Computed values

crystal & space group & case & functional & calculated band gap [eV] \\
\hline
VSnPtSe6 & P3m1 & +1% biaxial strain in the (0001) plane & rev-vdW-DF2 & 0.00 \\